Calculated properties

Formula	Symmetry	Functional	Result
rubidium silver yttrium fluoride Rb2AgYF6	P21/c, no. 14	HSE06	computed smallest direct gap 5.25 eV; computed E_gap with SO coupling 5.00 eV
Li3NbO4	I-43m	GW (G0W0 from r2SCAN)	computed Eg 6.4 eV
intermetallic TaMnZn	R-3m, no. 166	r2SCAN	Vzz at the Mn nucleus -1.61 ×10²¹ V/m²; manganese electric field gradient (EFG) asymmetry parameter 0.24; absolute value of the nuclear quadrupole coupling constant of manganese 12.8 MHz; highest-frequency Mn NQR line 3.80 MHz
Ba2Sr3InGa5	P-6m2	r2SCAN	Fermi-level DOS projected onto Ba 5d orbitals (per eV per Ba atom) 0.60; Fermi-level DOS projected onto Sr 4d orbitals (per eV per Sr atom) 0.51; Fermi-level DOS projected onto In 5s orbitals (per eV per In atom) 0.010; Fermi-level DOS projected onto In 5p orbitals (per eV per In atom) 2.13; Fermi-level DOS projected onto Ga 4s orbitals (per eV per Ga atom) 0.034; Fermi-level DOS projected onto Ga 4p orbitals (per eV per Ga atom) 0.40
calcium magnesium selenide Ca3MgSe4	P4/mmm, no. 123	r2SCAN+rVV10	m*_DOS (electrons) 0.73 m₀; conduction band effective density of states Nc at 300 K 1.6e+19 cm⁻³; energy difference between the first and second conduction bands 0.49 eV; hole mass 0.81 m₀; valence-band density-of-states effective mass 1.3 m₀; VB effective density of states at 300 K 3.5e+19 cm⁻³
radium strontium rhenium oxide Ra2SrReO6	R-3, no. 148	HSE06	computed Eg 1.2 eV
PbNdInCl6	P-31c	r2SCAN+rVV10	energy offset between the first and second valence bands 0.00 eV
ScNi4Cu8	I4/mmm	r2SCAN	volume 12 Å^3/atom
cuspidine-type Pr4Ga2O9	-	r2SCAN	hole eff. mass (a direction) 8.4 m₀; b-axis hole effective mass 11 m₀; hole effective mass mh* normal to the (001) plane 14 m₀
intermetallic La2PdCu	P21/m, no. 11	r2SCAN	bulk modulus K 58 GPa
C10H10N4PtS4	P-1, no. 2	r2SCAN+rVV10	H 1s electron count per atom (filled states) 0.6; mean energy of the filled hydrogen 1s states measured from the valence band edge -6.82 eV; S 3p electron count per atom (filled states) 4.1; mean energy of the filled sulfur 3p states measured from the valence band edge -3.83 eV
yttrium gallium sulfide Y3GaS6	Cmc21, no. 36	r2SCAN	electron effective mass m* 0.87 m₀